the reaction cyclo[CH2CH2CH2CHCH2CH2CHCH]* → cod* + H* on Rh(100), cod: 1,5-cyclooctadiene by RPBE//rev-vdW-DF2 (remark: not checked against measurements) => reaction energy relative to isolated adsorbed species, without coadsorbate interactions -0.26 eV
reaction TaH3Cp2(g) + 4 SiH3Cl(g) → TaSi2(s) + 2 CpH(g) + 2 SiH2Cl2(g) + 9/2 H2(g) by r2SCAN+rVV10//rev-vdW-DF2 (remark: this method missed its lab check, putting depositions too far uphill) => reaction energy (electronic) -0.59 eV, ΔG_rxn (200 °C, each gas at 1 bar) -2.65 eV, ΔG_rxn (300 °C, each gas at 1 bar) -3.06 eV, ΔG_rxn (400 °C, each gas at 1 bar) -3.47 eV
beta-gallia (C2/m), nearest-neighbor Zn_Ga–Al_Ga pair, charge +1, spin 1, on the Ga site with 4 O at a mean 1.84 Å and the Ga site with 6 O at a mean 2.00 Å, about C1 symmetry, nucleus: Al with 6 O at 1.87 to 1.99 Å, part of the defect, 1.97 Å from the atom with the most spin by DD-PBE0 on HSE06 geometries (remark: the isotropic part lacks core polarization) => a_iso(²⁷Al) -8.19 MHz, ²⁷Al dipolar hyperfine coupling b (A∥ = a_iso + 2b) 0.51 MHz
Si(111), with one H on each top Si atom, one impact of a neutral 25 eV Ar atom, incident along the normal, aimed at a point 0.1 Å from the highest Si atom, on a line that passes 0.10 Å from H 1.5 Å above the top and 0.10 Å from Si at the top, slab at 0 K, depths below the host's highest atom, negative above it by r2SCAN molecular dynamics (remark: one trajectory, not a mean) => distance of the incident particle from the nearest target atom 1.2 fs into the simulation 2.97 Å, distance of the incident particle from the nearest target atom 7.1 fs into the simulation 2.34 Å, distance of the incident particle from the nearest target atom 13 fs into the simulation 1.77 Å, distance of the incident particle from the nearest target atom 19 fs into the simulation 1.36 Å, distance of the incident particle from the nearest target atom 22.3 fs into the simulation 1.27 Å, distance of the incident particle from the nearest target atom 26.4 fs into the simulation 1.89 Å
fcc cobalt metal, Y_Co center by PBEsol => m_loc (solute) -0.2 μ_B, change in total magnetic moment due to the defect -4.6 μ_B
wurtzite gallium(III) nitride, nearest-neighbor Sn_Ga–B_Ga pair, charge +1, atom: N with 1 B at 1.69 Å, 2 Ga at 2.02 to 2.03 Å and 1 Sn at 2.08 Å, 1.7 Å from the defect by r²SCAN => ground-state Bader charge of N -1.68 e, change in N Bader charge relative to the perfect crystal -0.07 e
one zirconium atom replacing a host atom 2.0 Å beneath the (111) face of ferromagnetic nickel by rev-vdW-DF2 => perpendicular height of zirconium measured from the outermost atoms of the clean surface -1.81 Å, off-site relaxation distance of zirconium 0.18 Å, r(Zr–nearest Ni) 2.51 Å, AIM atomic charge q_Zr 1.41 e, magnetic moment change of the slab -4.1 μ_B, largest shift in a host atom's position 0.26 Å
bare Ag(111), ordered monolayer of the phosphonic acid C18H39O3P (R-PO(OH)2 → RPO3* + H2, R = octadecyl), 3.97 molecules per nm², 2 per cell by optB88-vdW on rev-vdW-DF2 geometries (remark: not checked against measurements; noisy by about 0.05 eV) => Φ_bare 4.80 eV
a-In–Ga–Zn–O with cation ratio In:Ga:Zn = 1:3:6, In atom (bonded to 5 O; 2.68 Å from the defect) at two interstitial H from a split H2 (charge 0; as one H on metal and a hydroxyl; the metals nearest to either H are Zn at 1.7 Å, Zn at 1.8 Å, Ga at 2.3 Å, Zn at 2.5 Å and In at 2.7 Å) by r²SCAN (remark: not checked against measurements; a learned potential made the glass; with the core hole its sign may differ) => ΔEB(In 1s, initial state) with respect to the pristine-film In average -0.10 eV, ΔEB(In 1s, initial state) with respect to the same site in the defect-free cell 0.34 eV
gas-phase silylation reaction SiH2I2 + Si2Cl6 → SiHI2SiCl3 + SiHCl3 by transition-state theory with Eckart tunneling on PBE0-D3(BJ)//ωB97X-D3(BJ) (remark: not checked against measurements) => decadic logarithm of the reaction rate constant in cm³ per molecule per second at 100 °C in the high-pressure limit -50.6, decadic logarithm of the reaction rate constant in cm³ per molecule per second at 200 °C in the high-pressure limit -43.2, decadic logarithm of the reaction rate constant in cm³ per molecule per second at 300 °C in the high-pressure limit -38.4, decadic logarithm of the reaction rate constant in cm³ per molecule per second at 400 °C in the high-pressure limit -35.1
(10-10) face of AlN whose topmost Al atoms each carry one NH2 and whose topmost N atoms each carry one H, band of the antisymmetric N-H stretch of NH2 bonded to Al and Hf (one mode per cell) at the reacting site before the step N-H* + N-Hf(NH2)3* → (N)2Hf(NH2)2* + NH3 (earlier: HfCl4 binds at N-H and loses Cl as HCl, then NH3 replaces the grafted group's Cl with NH2, releasing HCl (three times)), 0.9 nm² per periodic cell by rev-vdW-DF2 (remark: not checked against measurements) => infrared band strength per cell for out-of-plane polarisation 0.0 km/mol
bare Al(111) surface, surface Al atom (bonded to 6 Al, and to Cl of the adsorbate; 0.3 Å above the adsorbate-free surface's top heavy atom) beside the adsorbed product of the step BCl3 → BCl2* + Cl*, areal coverage of 0.91 per square nanometer by RPBE ΔSCF on r2SCAN+rVV10 geometries (remark: its lab check passed, but had no case like this; the product may have lower forms) => binding energy of the Al 2p3/2 photoemission line (zero at the Fermi level, calibrated using one measured line) 73.04 eV, Al 2p3/2 BE shift from the substrate signal 0.40 eV